Calculations on a neutral C-site vacancy in Ti4C2PSe (space group P-6m2, #187) (32-atom cell) with DFT (r2SCAN) yield a mean outward relaxation of the nearest neighbours around the defect of 0.089 Å and a maximum atomic displacement in the host lattice of 0.092 Å. With rVV10, we obtain for a 2D sheet of Hf3S5Te (space group P31m, #157) (1 layer) an electron effective mass of 0.43 m0.